Relaxed structures from a DFT study of the Zn vacancy at the Se core of the 30° Shockley partial in ZnSe (F-43m)

They can include metastable forms and reference structures, such as a clean host or a free molecule. Learned potentials proposed many of the starting structures, and made any amorphous part.

The defect in the dipole's cell (Se288Zn287, charge -1, net moment 1 μB), relaxed in r2SCAN:
575
Lattice="21.4935 -19.6491 0.9503 20.2659 19.6491 -1.1305 0 0 16.0278" pbc="T T T"
Se 11.01 9.381 -0.54
Zn 27.239 10.259 -0.519
Se 27.24 12.685 -0.477
Se 15.684 6.103 -0.392
Se 22.658 6.128 -0.354
Zn 17.989 6.913 -0.356
Zn 24.946 6.972 -0.413
Se 17.987 9.38 -0.382
Se 24.937 9.411 -0.429
Zn 13.335 10.175 -0.445
Zn 20.298 10.203 -0.378
Se 13.36 12.658 -0.438
Se 20.316 12.66 -0.353
Zn 15.691 13.458 -0.365
Zn 22.633 13.497 -0.382
Zn 22.7 3.679 -0.276
Se 22.669 15.945 -0.311
Zn 18.084 16.758 -0.269
Se 25.243 -0.424 -0.074
Zn 20.569 0.399 -0.102
Zn 27.483 0.465 -0.096
Se 11.47 -0.449 -0.017
Zn 18.435 -2.856 0.079
Zn 25.42 -2.882 0.118
Se 16.161 -3.704 0.151
Se 30.207 -3.625 0.23
Se 13.919 -6.968 0.328
Zn 30.189 -6.132 0.322
Zn 11.554 -2.858 0.279
Zn 9.297 -6.147 0.548
Se 9.279 -3.735 0.625
Zn 32.559 -2.917 0.573
Se 37.238 -3.722 0.66
Zn 4.73 -2.853 0.76
Se 39.699 -0.428 0.806
Se 4.804 -0.405 0.874
Se 32.773 -0.418 0.858
Zn 37.422 0.414 0.857
Zn 2.544 0.43 0.961
Zn 9.409 0.282 1.088
Se 37.587 2.863 1.059
Zn 5.129 3.679 1.2
Zn 33.085 3.794 1.204
Se 33.07 6.207 1.272
Zn 30.743 0.668 1.401
Se 9.82 2.767 1.372
Zn 7.526 6.897 1.398
Se 30.755 3.033 1.451
Se 12.167 6.041 1.527
Zn 28.409 7.032 1.459
Se 28.41 9.452 1.472
Zn 26.09 13.511 1.54
Zn 12.196 3.517 1.566
Se 26.129 6.159 1.586
Zn 14.481 6.871 1.598
Zn 21.479 6.94 1.648
Se 14.494 9.358 1.566
Se 21.466 9.393 1.624
Zn 16.812 10.175 1.618
Zn 23.771 10.227 1.582
Se 16.842 12.646 1.638
Se 23.777 12.669 1.611
Se 16.947 2.843 1.707
Se 23.892 2.857 1.737
Zn 19.235 3.658 1.734
Zn 26.15 3.725 1.659
Se 19.182 6.118 1.657
Zn 19.165 13.472 1.655
Se 19.215 15.932 1.728
Zn 21.545 16.776 1.706
Se 21.775 -0.419 1.921
Se 28.708 -0.407 1.933
Zn 17.144 0.387 1.897
Zn 24.049 0.412 1.909
Se 14.88 -0.428 1.967
Se 24.255 -16.765 2.11
Zn 19.648 -15.945 2.133
Se 19.628 -3.683 2.092
Se 26.64 -3.674 2.144
Zn 14.984 -2.861 2.138
Zn 21.921 -2.868 2.08
Se 19.706 -13.495 2.208
Se 26.663 -13.5 2.225
Zn 22.033 -12.672 2.188
Se 22.045 -10.215 2.21
Zn 24.367 -9.408 2.224
Se 17.387 -6.952 2.231
Se 24.356 -6.944 2.189
Zn 19.688 -6.127 2.178
Zn 26.675 -6.15 2.233
Zn 28.96 -2.895 2.188
Zn 15.127 -12.64 2.294
Se 29.021 -10.257 2.315
Se 15.107 -10.212 2.329
Zn 17.419 -9.388 2.251
Se 31.356 -6.95 2.346
Zn 12.758 -6.129 2.335
Se 12.71 -3.717 2.284
Zn 31.343 -9.446 2.397
Zn 10.463 -9.385 2.484
Se 10.452 -6.968 2.534
Zn 33.694 -6.184 2.51
Se 33.74 -3.699 2.579
Zn 8.144 -2.825 2.635
Se 5.834 -3.711 2.745
Zn 36.096 -2.905 2.668
Se 36.244 -0.436 2.849
Zn 40.864 0.417 2.824
Zn 6.019 0.372 2.882
Zn 33.999 0.462 2.883
Se 8.221 -0.468 3
Se 1.382 -0.414 2.957
Zn 36.483 3.718 3.076
Se 6.268 2.844 3.2
Se 34.156 2.887 3.186
Zn 31.912 7.027 3.293
Zn 8.679 3.504 3.39
Se 8.675 6.037 3.404
Se 29.591 6.234 3.449
Zn 29.551 3.828 3.471
Zn 10.998 6.867 3.507
Se 11.006 9.368 3.461
Zn 27.241 10.263 3.488
Se 27.243 12.688 3.527
Se 13.434 2.799 3.625
Se 15.686 6.101 3.616
Zn 24.951 6.976 3.595
Se 17.988 9.38 3.625
Se 24.94 9.414 3.578
Zn 13.331 10.171 3.56
Zn 20.3 10.204 3.63
Se 13.359 12.655 3.568
Zn 15.69 13.457 3.642
Zn 22.636 13.498 3.624
Se 27.332 2.891 3.668
Zn 15.729 3.625 3.69
Zn 22.714 3.684 3.735
Se 22.663 6.132 3.655
Zn 17.993 6.914 3.654
Se 20.318 12.661 3.654
Se 22.673 15.947 3.697
Zn 18.085 16.758 3.741
Se 11.451 -0.511 3.849
Se 20.435 2.853 3.755
Se 18.326 -0.418 3.928
Se 25.243 -0.423 3.933
Zn 20.6 0.404 3.916
Zn 27.484 0.466 3.911
Zn 13.666 0.324 3.974
Se 20.772 -16.777 4.13
Zn 23.111 -15.947 4.114
Se 23.119 -3.682 4.099
Zn 18.443 -2.862 4.088
Zn 25.423 -2.882 4.126
Se 23.175 -13.488 4.19
Zn 18.572 -12.663 4.222
Zn 25.511 -12.682 4.221
Se 18.572 -10.219 4.25
Se 25.531 -10.213 4.235
Zn 20.887 -9.398 4.215
Se 20.864 -6.948 4.186
Zn 16.217 -6.118 4.236
Zn 23.173 -6.139 4.186
Se 16.157 -3.686 4.155
Se 30.206 -3.622 4.236
Se 16.251 -13.492 4.286
Zn 13.948 -9.385 4.342
Zn 27.862 -9.421 4.299
Se 13.92 -6.961 4.334
Se 27.866 -6.938 4.252
Zn 30.189 -6.128 4.328
Zn 11.58 -2.841 4.328
Se 11.631 -10.203 4.469
Zn 9.296 -6.13 4.556
Se 9.283 -3.724 4.617
Zn 32.559 -2.915 4.579
Se 37.239 -3.722 4.668
Zn 4.734 -2.851 4.767
Se 39.704 -0.428 4.823
Se 4.81 -0.402 4.898
Se 32.772 -0.417 4.864
Zn 37.426 0.414 4.868
Zn 2.549 0.428 4.974
Se 37.589 2.862 5.068
Zn 5.118 3.683 5.186
Zn 33.084 3.796 5.211
Se 33.069 6.21 5.279
Zn 30.742 0.67 5.408
Se 9.909 2.772 5.438
Zn 7.519 6.913 5.371
Se 30.755 3.035 5.458
Se 12.186 6.089 5.531
Zn 28.41 7.032 5.466
Se 28.411 9.453 5.478
Zn 26.101 13.521 5.543
Zn 12.231 3.595 5.601
Se 26.131 6.16 5.594
Zn 14.503 6.895 5.612
Se 14.502 9.376 5.573
Se 21.47 9.398 5.631
Zn 16.821 10.185 5.626
Zn 23.775 10.234 5.588
Se 16.847 12.654 5.645
Se 23.786 12.678 5.618
Se 16.947 2.849 5.72
Se 23.895 2.859 5.749
Zn 19.236 3.662 5.747
Zn 26.153 3.726 5.667
Se 19.183 6.122 5.666
Zn 21.481 6.945 5.657
Zn 19.17 13.477 5.663
Se 19.223 15.936 5.736
Zn 21.553 16.78 5.716
Zn 10.311 0.282 5.768
Se 21.782 -0.418 5.939
Se 28.708 -0.406 5.94
Zn 17.145 0.395 5.924
Zn 24.055 0.414 5.92
Se 14.88 -0.421 5.988
Se 24.249 -16.765 6.114
Zn 19.651 -15.946 6.144
Se 19.628 -3.682 6.102
Zn 21.921 -2.868 6.089
Se 19.708 -13.496 6.218
Se 26.659 -13.496 6.225
Zn 22.035 -12.672 6.2
Se 22.047 -10.216 6.22
Zn 24.369 -9.409 6.236
Se 17.384 -6.945 6.239
Se 24.357 -6.944 6.199
Zn 26.676 -6.151 6.245
Zn 19.687 -6.126 6.186
Se 26.64 -3.674 6.153
Zn 14.997 -2.852 6.168
Zn 28.96 -2.894 6.196
Zn 15.126 -12.636 6.301
Se 15.106 -10.207 6.337
Se 29.019 -10.247 6.31
Zn 17.417 -9.382 6.257
Se 31.357 -6.948 6.349
Se 12.726 -3.727 6.306
Zn 31.344 -9.444 6.397
Zn 12.764 -6.14 6.353
Zn 10.465 -9.39 6.489
Se 10.456 -6.973 6.533
Zn 33.694 -6.184 6.516
Se 33.74 -3.698 6.585
Zn 8.182 -2.848 6.648
Se 5.857 -3.695 6.748
Zn 36.095 -2.905 6.675
Zn 40.881 0.417 6.839
Se 8.231 -0.429 6.893
Se 36.241 -0.436 6.856
Zn 6.003 0.45 6.886
Zn 33.997 0.462 6.89
Se 1.404 -0.411 6.981
Zn 36.483 3.719 7.083
Se 6.284 2.891 7.19
Se 34.155 2.888 7.192
Zn 31.912 7.029 7.301
Zn 8.69 3.63 7.369
Se 8.67 6.114 7.392
Zn 29.552 3.829 7.478
Se 29.592 6.235 7.456
Zn 11.009 6.898 7.516
Se 11.009 9.393 7.466
Zn 27.241 10.262 7.495
Se 27.245 12.689 7.533
Se 13.439 2.822 7.637
Se 15.688 6.111 7.628
Zn 24.95 6.976 7.602
Se 17.992 9.386 7.633
Se 24.94 9.415 7.585
Zn 13.336 10.18 7.57
Zn 20.303 10.209 7.637
Se 13.362 12.662 7.575
Zn 22.643 13.503 7.631
Se 27.333 2.891 7.676
Zn 15.735 3.633 7.719
Zn 22.708 3.684 7.744
Se 22.662 6.133 7.662
Zn 17.993 6.919 7.666
Se 20.325 12.666 7.661
Zn 15.693 13.46 7.65
Se 22.69 15.953 7.704
Zn 18.087 16.758 7.748
Se 20.43 2.855 7.767
Se 11.494 -0.458 7.916
Se 18.319 -0.415 7.945
Se 25.244 -0.422 7.944
Zn 20.587 0.406 7.93
Zn 27.485 0.466 7.919
Se 20.78 -16.778 8.14
Zn 23.12 -15.949 8.127
Se 23.118 -3.681 8.108
Zn 18.435 -2.855 8.096
Zn 25.422 -2.881 8.134
Zn 13.774 0.367 8.064
Se 23.182 -13.491 8.201
Zn 18.57 -12.661 8.228
Zn 25.522 -12.691 8.235
Se 25.535 -10.22 8.245
Zn 20.885 -9.396 8.223
Se 20.862 -6.946 8.193
Zn 16.215 -6.107 8.247
Zn 23.171 -6.138 8.193
Se 16.155 -3.681 8.176
Se 30.206 -3.624 8.243
Se 16.25 -13.491 8.292
Se 18.57 -10.217 8.255
Zn 27.869 -9.435 8.311
Se 27.868 -6.947 8.261
Zn 30.189 -6.132 8.335
Zn 11.57 -2.851 8.314
Zn 13.947 -9.382 8.353
Se 13.92 -6.959 8.353
Se 11.63 -10.201 8.478
Zn 9.304 -6.152 8.556
Se 9.291 -3.74 8.617
Zn 32.558 -2.916 8.586
Se 37.24 -3.72 8.675
Zn 4.754 -2.845 8.771
Se 39.701 -0.428 8.826
Se 4.885 -0.396 8.922
Se 32.772 -0.417 8.87
Zn 37.423 0.415 8.873
Zn 9.456 0.33 8.997
Zn 2.602 0.424 8.991
Se 37.589 2.863 9.074
Zn 5.146 3.671 9.21
Zn 33.084 3.796 9.217
Se 33.069 6.209 9.286
Zn 30.742 0.67 9.415
Se 9.838 2.789 9.366
Zn 7.535 6.893 9.413
Se 30.755 3.034 9.465
Se 12.163 6.081 9.526
Zn 28.409 7.033 9.473
Se 28.411 9.454 9.486
Se 26.13 6.16 9.601
Zn 14.482 6.881 9.624
Se 14.498 9.37 9.58
Se 21.468 9.395 9.639
Zn 16.816 10.18 9.635
Zn 23.773 10.231 9.596
Se 23.785 12.675 9.625
Zn 26.101 13.514 9.553
Se 16.931 2.839 9.734
Zn 12.238 3.566 9.654
Zn 26.15 3.725 9.675
Se 19.18 6.118 9.674
Zn 21.476 6.942 9.664
Se 16.847 12.651 9.653
Zn 19.17 13.475 9.67
Se 19.225 15.935 9.741
Zn 21.556 16.776 9.719
Se 23.893 2.858 9.756
Zn 19.209 3.654 9.757
Se 21.776 -0.418 9.95
Se 28.709 -0.407 9.948
Zn 17.025 0.353 9.91
Zn 24.048 0.413 9.929
Se 24.271 -16.768 10.123
Zn 19.651 -15.945 10.15
Se 19.622 -3.68 10.111
Zn 21.913 -2.867 10.096
Se 14.777 -0.354 10.121
Se 19.707 -13.495 10.223
Se 26.672 -13.507 10.241
Zn 22.034 -12.672 10.205
Se 22.046 -10.216 10.225
Zn 24.368 -9.408 10.241
Se 17.384 -6.946 10.245
Se 24.357 -6.944 10.204
Zn 26.676 -6.151 10.249
Zn 19.684 -6.121 10.193
Se 26.64 -3.674 10.159
Zn 28.96 -2.896 10.203
Zn 14.972 -2.736 10.154
Zn 15.126 -12.636 10.308
Se 29.024 -10.26 10.328
Se 15.107 -10.209 10.344
Zn 17.417 -9.38 10.264
Se 12.71 -3.691 10.318
Zn 31.345 -9.444 10.41
Se 31.357 -6.948 10.359
Zn 12.755 -6.1 10.358
Zn 10.464 -9.382 10.498
Se 10.453 -6.965 10.547
Zn 33.694 -6.183 10.524
Se 33.739 -3.697 10.592
Zn 8.185 -2.87 10.643
Zn 36.095 -2.905 10.681
Se 5.858 -3.702 10.758
Zn 40.878 0.418 10.836
Se 36.24 -0.435 10.861
Zn 6.126 0.383 10.944
Zn 33.996 0.462 10.896
Se 8.387 -0.496 10.967
Se 1.401 -0.414 10.967
Zn 36.482 3.718 11.09
Se 6.3 2.844 11.215
Se 34.155 2.888 11.199
Zn 31.912 7.028 11.307
Zn 8.714 3.5 11.406
Se 8.686 6.037 11.418
Zn 29.551 3.828 11.485
Se 29.591 6.234 11.463
Zn 11.008 6.878 11.524
Se 11.007 9.379 11.476
Zn 27.238 10.256 11.502
Se 27.238 12.681 11.544
Se 13.361 2.696 11.602
Se 15.675 6.082 11.627
Zn 24.946 6.972 11.609
Se 17.987 9.374 11.639
Se 24.936 9.411 11.593
Zn 13.333 10.175 11.575
Zn 20.296 10.201 11.644
Se 13.36 12.659 11.582
Zn 22.638 13.497 11.639
Se 27.332 2.89 11.683
Zn 15.588 3.576 11.684
Se 22.658 6.128 11.669
Zn 17.973 6.902 11.667
Se 20.321 12.66 11.668
Zn 15.691 13.459 11.655
Se 22.682 15.947 11.711
Se 20.422 2.849 11.769
Zn 22.699 3.679 11.75
Zn 18.085 16.758 11.751
Se 11.376 -0.471 11.914
Se 18.288 -0.416 11.941
Se 25.244 -0.425 11.949
Zn 20.555 0.396 11.932
Zn 27.484 0.465 11.926
Se 20.782 -16.777 12.143
Zn 23.122 -15.95 12.128
Se 23.117 -3.682 12.113
Zn 25.421 -2.883 12.141
Zn 18.409 -2.849 12.1
Se 23.18 -13.491 12.204
Zn 18.571 -12.662 12.234
Zn 25.517 -12.686 12.235
Se 25.534 -10.217 12.249
Zn 20.885 -9.396 12.228
Se 20.862 -6.946 12.199
Zn 16.209 -6.094 12.245
Zn 23.171 -6.139 12.199
Se 16.134 -3.677 12.164
Se 16.25 -13.492 12.298
Se 18.571 -10.218 12.26
Zn 27.866 -9.425 12.314
Se 13.915 -6.957 12.349
Se 27.867 -6.941 12.267
Zn 30.19 -6.131 12.343
Se 30.207 -3.624 12.251
Zn 13.944 -9.378 12.355
Zn 11.548 -2.816 12.353
Se 11.629 -10.202 12.484
Zn 9.294 -6.149 12.574
Se 9.271 -3.744 12.649
Zn 32.558 -2.916 12.594
Se 37.239 -3.72 12.681
Zn 4.746 -2.858 12.783
Se 39.7 -0.428 12.826
Se 4.851 -0.407 12.903
Se 32.772 -0.417 12.878
Zn 37.422 0.415 12.877
Zn 2.578 0.426 12.975
Se 37.589 2.863 13.08
Zn 5.133 3.675 13.205
Zn 33.083 3.796 13.224
Se 33.068 6.209 13.293
Zn 30.741 0.669 13.422
Zn 7.528 6.907 13.385
Se 9.903 2.775 13.471
Se 30.754 3.034 13.472
Zn 12.252 3.59 13.514
Se 12.181 6.095 13.549
Zn 28.408 7.029 13.48
Se 28.408 9.449 13.493
Se 26.128 6.157 13.608
Zn 14.498 6.89 13.611
Se 14.502 9.375 13.587
Se 21.464 9.389 13.645
Zn 16.819 10.182 13.637
Zn 23.769 10.227 13.603
Se 23.78 12.671 13.634
Zn 26.096 13.511 13.561
Se 16.906 2.823 13.706
Zn 19.188 3.639 13.748
Zn 26.149 3.723 13.68
Se 19.171 6.107 13.676
Zn 21.467 6.934 13.669
Se 16.846 12.652 13.658
Zn 19.168 13.475 13.675
Se 19.219 15.935 13.747
Zn 21.548 16.778 13.724
Se 23.891 2.855 13.76
Se 14.742 -0.445 13.872
Se 21.774 -0.421 13.945
Zn 10.308 0.291 13.885
Zn 16.986 0.345 13.908
Zn 24.046 0.411 13.932
Se 28.708 -0.407 13.955
Se 24.263 -16.768 14.128
Se 19.62 -3.682 14.109
Zn 21.911 -2.869 14.1
Zn 19.651 -15.945 14.155
Se 19.708 -13.495 14.23
Se 26.667 -13.503 14.237
Zn 22.035 -12.672 14.211
Se 22.046 -10.216 14.231
Zn 24.369 -9.409 14.248
Se 17.382 -6.948 14.243
Se 24.357 -6.945 14.211
Zn 19.683 -6.122 14.198
Se 26.64 -3.676 14.166
Zn 28.96 -2.896 14.211
Zn 14.994 -2.791 14.194
Zn 15.125 -12.637 14.313
Se 29.022 -10.252 14.326
Se 15.105 -10.21 14.347
Zn 17.416 -9.382 14.267
Zn 26.676 -6.152 14.258
Se 12.716 -3.722 14.316
Zn 31.347 -9.448 14.416
Se 31.357 -6.951 14.366
Zn 12.752 -6.131 14.362
Zn 10.462 -9.394 14.505
Zn 33.694 -6.185 14.531
Se 10.449 -6.978 14.555
Se 33.74 -3.698 14.599
Zn 8.168 -2.855 14.68
Zn 36.095 -2.906 14.688
Se 5.847 -3.705 14.771
Zn 40.871 0.418 14.839
Se 36.241 -0.436 14.868
Zn 5.995 0.447 14.922
Zn 33.997 0.461 14.903
Se 1.391 -0.412 14.965
Se 8.214 -0.443 14.951
Zn 36.482 3.718 15.095
Se 6.28 2.888 15.218
Se 34.155 2.887 15.205
Zn 31.911 7.025 15.315
Zn 8.687 3.628 15.388
Se 8.669 6.111 15.416
Zn 29.551 3.826 15.492
Se 29.59 6.232 15.47
Zn 11.012 6.882 15.535
Se 13.434 2.814 15.627
Se 27.332 2.89 15.689
Zn 15.729 3.624 15.694
Se 20.42 2.849 15.766
Se 18.298 -0.421 15.923
Zn 13.768 0.348 15.91
Zn 23.119 -15.949 16.136
Se 23.117 -3.682 16.117
Se 20.778 -16.778 16.15
Se 23.181 -13.49 16.21
Zn 18.57 -12.662 16.24
Zn 25.521 -12.69 16.242
Zn 20.884 -9.397 16.234
Se 20.861 -6.947 16.204
Zn 23.17 -6.138 16.205
Se 16.249 -13.492 16.304
Se 18.569 -10.218 16.267
Se 25.534 -10.22 16.256
Zn 27.868 -9.435 16.324
Se 27.868 -6.947 16.275
Zn 16.218 -6.129 16.254
Zn 13.946 -9.39 16.363
Se 11.629 -10.205 16.493
